DFT results

When the Ag-Au-Cu-Ga compound Ag3AuCu2Ga4 [Amm2] is calculated with PET-OMat-S (machine-learned potential), the highest zone-centre vibration of the computed cell is 200.5 cm⁻¹.
We ran r2SCAN+rVV10+SOC on the Ru-Pd-Ga compound Ru5PdGa6 [Immm] (remark: doubtful: it includes the strain energy of another functional's geometry) and found that its formation energy is -0.42 eV per atom.
We ran r2SCAN+rVV10 on iodine on the chlorine site in a sheet of thallium oxychloride (1 in 8) (remark: doubtful) and found that its electron affinity is 6.01 eV.
We ran PET-OMat-S (machine-learned potential) on the Fe-Pd-Cu compound FePd3Cu [Cmcm] and found that its volume is 14.1 Å³ per atom.
When the tantalum aluminum sulfide Ta4AlS8 [F-43m] is calculated with HSE06, the formation energy is -1.18 eV per atom.
We ran HISS+SOC on the (11-20) surface of IrF3 [R-3c] (7.4 Å film) and found that its calculated band gap is 3.15 eV.
We ran r2SCAN on a neutral titanium-on-molybdenum antisite defect in titanium molybdenum silicide Ti3MoSi4 [Cmc2_1] (32-atom cell) and found that its mean outward shift of the defect site's first shell of neighbours is 0.007 Å and its largest shift of a host atom is 0.024 Å.
When a (001)-oriented surface of Fe-Pd-Cu compound FePd5Cu6 [Immm] (11.5 Å film) is calculated with PBEsol, the work function is 5.01 eV.